Calculated properties

We ran r²SCAN on La6CrGe2S14 in P1 and found that its first-neighbor distance r(Ge–S) is 2.18 Å, its first-neighbor distance r(Cr–S) is 2.49 Å and its first-neighbor distance r(La–S) is 2.84 Å.
We ran r²SCAN on Sm2Pd2Pb in P4/mbm and found that its d_NN(Pd–Pd) is 2.76 Å, its first-neighbor distance r(Sm–Pd) is 2.92 Å and its first-neighbor distance r(Pd–Pb) is 3.12 Å.
We ran r²SCAN on KTb2CuS4 in Cmcm and found that its first-neighbor distance r(Cu–S) is 2.32 Å, its first-neighbor distance r(Tb–S) is 2.71 Å and its first-neighbor distance r(K–S) is 3.12 Å.
We ran r2SCAN+rVV10 on Y3N2 in R-3m and found that its first-neighbor distance r(Y–N) is 2.38 Å.
When Cs2Hg3Sn2S8 in P-1 is calculated with r2SCAN+rVV10, the first-neighbor distance r(Hg–S) is 2.35 Å, the first-neighbor distance r(Sn–S) is 2.39 Å and the first-neighbor distance r(Cs–S) is 3.56 Å.
When Sr3CaRhO6 in R-3c is calculated with r²SCAN, the first-neighbor distance r(Rh–O) is 2.03 Å, the first-neighbor distance r(Ca–O) is 2.33 Å and the first-neighbor distance r(Sr–O) is 2.55 Å.
We ran r2SCAN+U+rVV10 on C2H14CuF8N2O4V2 in P-1 and found that its first-neighbor distance r(H–O) is 0.98 Å, its first-neighbor distance r(N–H) is 1.02 Å, its first-neighbor distance r(H–C) is 1.09 Å, its first-neighbor distance r(V–O) is 1.61 Å, its first-neighbor distance r(H–F) is 1.70 Å and its first-neighbor distance r(V–F) is 1.91 Å.
When Sc3InS6 in R3 is calculated with r²SCAN, the first-neighbor distance r(Sc–S) is 2.55 Å and the first-neighbor distance r(In–S) is 2.56 Å.
When LaSb3O9 in Cmcm is calculated with r²SCAN, the first-neighbor distance r(Sb–O) is 1.93 Å and the first-neighbor distance r(La–O) is 2.43 Å.
When Ba2N2F in C2/c is calculated with r²SCAN, the d_NN(N–N) is 1.28 Å, the first-neighbor distance r(Ba–N) is 2.51 Å and the first-neighbor distance r(Ba–F) is 2.85 Å.
We ran r²SCAN on CdIn2GeN4 in I-42m and found that its first-neighbor distance r(Ge–N) is 1.87 Å, its first-neighbor distance r(In–N) is 2.16 Å and its first-neighbor distance r(Cd–N) is 2.28 Å.
When Zr2Mo2C3 in C2/m is calculated with r²SCAN, the first-neighbor distance r(Mo–C) is 2.07 Å and the first-neighbor distance r(Zr–C) is 2.28 Å.
When cubic nickel diarsenide is calculated with r²SCAN, the first-neighbor distance r(Ni–As) is 2.39 Å.
When CsGdZnTe3 in Cmcm is calculated with r2SCAN+rVV10, the first-neighbor distance r(Zn–Te) is 2.64 Å, the first-neighbor distance r(Gd–Te) is 3.09 Å and the first-neighbor distance r(Cs–Te) is 3.81 Å.
We ran r²SCAN on LaAl3(BO3)4 in R32 and found that its first-neighbor distance r(B–O) is 1.36 Å, its first-neighbor distance r(Al–O) is 1.85 Å and its first-neighbor distance r(La–O) is 2.41 Å.
When Ba2ZrTe2S2 in I4/mmm is calculated with r2SCAN+rVV10, the first-neighbor distance r(Zr–S) is 2.51 Å, the first-neighbor distance r(Zr–Te) is 2.93 Å and the first-neighbor distance r(Ba–S) is 3.39 Å.